cubic Ru2TiGe (ruthenium titanium germanide) (Fm-3m, No. 225), (331)-oriented surface
functional: r2SCAN
work function φ: 4.28 eV